* Hf$_{3}$AuC (No. 221): DFT-r2SCAN plasma frequency 3.29 eV, rms Fermi velocity 4.61 ×10⁵ m/s, resistivity times mean free path 22.6 ×10⁻¹⁶ Ω m²
* FrScO$_{2}$ (No. 33): DFT-r2SCAN calculated least direct gap 3.90 eV, calculated band gap with spin-orbit coupling 3.90 eV, calculated least direct gap with spin-orbit coupling 3.90 eV